{"formula": "am-InGaZnO₄", "case": "Zn atom (bonded to 4 O; 3.23 Å from the defect) at an O vacancy with one H 2.2 Å away (charge -1; as H on metal; the missing O was bonded to 1 Ga and 2 Zn; the metals nearest to the vacant site are Zn at 1.6 Å, Ga at 1.7 Å, Zn at 1.7 Å, Zn at 2.7 Å and Zn at 3.3 Å)", "xc": "HSE06 on r²SCAN geometries", "remark": "such values missed their lab check; a learned potential made the glass; it may ionize in a larger cell; metals trap two of the electrons, and in HSE06 such forms are almost never as stable as charge +1; the sign means little, as η is near 1", "⁶⁷Zn quadrupole coupling constant (C_Q) [MHz]": -31.3}
{"formula": "non-crystalline Ga-Zn oxide of metal composition Ga:Zn = 1:2", "case": "Zn atom (bonded to 4 O; 3.54 Å from the defect) at interstitial H (charge +1; as a hydroxyl; nearest metals Ga at 2.4 Å, Zn at 2.5 Å, Zn at 2.6 Å, Zn at 2.8 Å and Ga at 2.9 Å)", "xc": "r2SCAN", "remark": "such values missed their lab check; a learned potential made the glass; includes a lasting rearrangement of the glass; the sign means little, as η is near 1", "⁶⁷Zn quadrupole coupling constant (C_Q) [MHz]": -15.6, "EFG tensor asymmetry": 0.95}